- Ca4Au5In(110) surface [P4/mmm], film thickness 7.6 Å: DFT (PBEsol) work function 3.21 eV
- HfCuGeSi(101) surface [P4/nmm], film thickness 10.3 Å: DFT (PBEsol) work function 4.90 eV